r2SCAN+D3(BJ) run on triclinic Sb4Se3Te3 [P-1, triclinic], neutral selenium vacancy defect (3-fold site), 30 atoms per supercell, pure elements as reference finished: formation energy = 1.60 eV
PET-OMat-S (machine-learned potential) run on trigonal zirconium titanium nitride ZrTi2N3 [P-3m1, trigonal], neutral zirconium vacancy defect, 24 atoms per supercell, pure elements as reference finished: formation energy = 2.72 eV
WC run on SiC [I-4m2], neutral Li interstitial, under +1% of biaxial strain in the (001) plane, 32-atom cell, Si-rich (remark: doubtful: it includes the strain energy of another functional's geometry) finished: formation energy = 1.74 eV
RPBE run on tetragonal hafnium zirconium titanium oxide HfZr2TiO8 [I-4, tetragonal], neutral zirconium self-interstitial, 24 atoms per supercell, pure elements as reference (remark: doubtful: it includes the strain energy of another functional's geometry) finished: formation energy = 2.75 eV
DFT-r2SCAN run on Sb2Te3 (antimony tritelluride), neutral antimony-on-tellurium antisite (3-fold site) in a sheet, 45-atom supercell at -2% equibiaxial in-plane strain, antimony-rich environment (remark: doubtful: it includes the strain energy of another functional's geometry) finished: formation energy = 0.64 eV
PET-OMat-S+D3(BJ) (machine-learned potential) run on elpasolite cesium sodium yttrium fluoride [Fm-3m, cubic], neutral sodium self-interstitial, 30 atoms per supercell, pure elements as reference finished: formation energy = 1.08 eV
PET-MAD-S 1.6 (machine-learned potential) run on monoclinic intermetallic Au3Ag3In2 [P2, monoclinic], neutral indium vacancy defect, 32 atoms per supercell, pure elements as reference finished: formation energy = 0.33 eV
DFT-PBE run on HfWO4 [P4/mmm], neutral W vacancy, 24-atom cell, from the pure elements (remark: doubtful: it includes the strain energy of another functional's geometry) finished: formation energy = -1.35 eV
DFT-PBEsol run on trigonal barium gold indium arsenide BaAuInAs2 [P3m1, trigonal], neutral barium vacancy defect, 30 atoms per supercell, pure elements as reference finished: formation energy = 3.02 eV
DFT (LDA) run on tetragonal indium gallium aluminum nitride InGaAl2N4 [P-42m, tetragonal], neutral nitrogen self-interstitial, 32 atoms per supercell, pure elements as reference finished: formation energy = 3.58 eV
DFT-PBE run on cubic CaTiO3 [Pm-3m], neutral Ti-on-Ca antisite, 40-atom cell, from the pure elements (remark: doubtful: it includes the strain energy of another functional's geometry) finished: formation energy = 4.37 eV
RPBE run on monoclinic scandium aluminum nitride ScAlN2 [C2/m, monoclinic], neutral aluminum vacancy defect, biaxial ε∥ = +1% in (11-20) ({110} in cubic indices), 36 atoms/cell, μi from the pure elements (remark: doubtful: it includes the strain energy of another functional's geometry) finished: formation energy = 7.41 eV
DFT-PBE run on orthorhombic tantalum niobium nitride TaNbN2 [Pmma, orthorhombic], neutral nitrogen vacancy defect (next to 2 Nb and 4 Ta), 32 atoms per supercell, pure elements as reference finished: formation energy = 2.64 eV
DFT (LDA) run on tetragonal BiCuSeO [P4/nmm, tetragonal], neutral oxygen vacancy defect, 32 atoms per supercell, pure elements as reference finished: formation energy = 3.86 eV
AM05 run on trigonal intermetallic Pt2CuAl6 [P-3m1, trigonal], neutral copper vacancy defect, 36 atoms per supercell, pure elements as reference (remark: doubtful: it includes the strain energy of another functional's geometry) finished: formation energy = 1.56 eV
MACE-MPA-0 (machine-learned potential) run on rhombohedral titanium zirconium nitride TiZrN2 [R-3m, rhombohedral], neutral nitrogen vacancy defect, 28 atoms per supercell, pure elements as reference finished: formation energy = 2.69 eV
AM05 run on trigonal indium gallium arsenide InGa2As3 [P3m1, trigonal], neutral arsenic-on-gallium antisite (site 2 of 2), 24 atoms per supercell, pure elements as reference (remark: doubtful: it includes the strain energy of another functional's geometry) finished: formation energy = 1.57 eV
DFT-PBEsol run on TiPt7Si8 [Pm], neutral Si vacancy (site 2 of 8), 32-atom cell, from the pure elements finished: formation energy = 1.46 eV
DFT-PBE run on rhombohedral Al2NP [R3m, rhombohedral], neutral phosphorus self-interstitial, 28 atoms per supercell, pure elements as reference finished: formation energy = 1.93 eV
DFT-PBEsol run on monoclinic Zn2GeSiN4 [Pc, monoclinic], neutral silicon-on-germanium antisite, 32 atoms per supercell, pure elements as reference finished: formation energy = -2.29 eV
SevenNet-0 (machine-learned potential) run on monoclinic lanthanum yttrium niobium oxide LaYNb2O8 [C2, monoclinic], neutral lanthanum-on-niobium antisite (site 1 of 2), 24 atoms per supercell, pure elements as reference finished: formation energy = 3.07 eV
PBEsol+D3 run on In2Ga6Se5S3 [P3m1], neutral In-on-S antisite (site 2 of 3), 48-atom cell, from the pure elements (remark: doubtful: it includes the strain energy of another functional's geometry) finished: formation energy = 3.21 eV
MACE-MPA-0 (machine-learned potential) run on Pb2SSe [R-3m], neutral Se-on-Pb antisite, 28-atom cell, from the pure elements finished: formation energy = 2.07 eV
DFT-r2SCAN run on hexagonal tantalum niobium carbide Ta3NbC4 [P-6m2, hexagonal], neutral niobium vacancy defect, 32 atoms per supercell, pure elements as reference finished: formation energy = 4.21 eV